First-principles data

crystal & symmetry & theory & result \\
\hline
Ni$_{5}$Ir & Amm2, #38 & DFT-r2SCAN & product of resistivity and electron mean free path along the least favourable axis 11.8 ×10⁻¹⁶ Ω m²; spin polarisation of the current 48 % \\
LaScCu3 & Cmcm & DFT-r2SCAN & product of resistivity and electron mean free path along the least favourable axis 21.5 ×10⁻¹⁶ Ω m² \\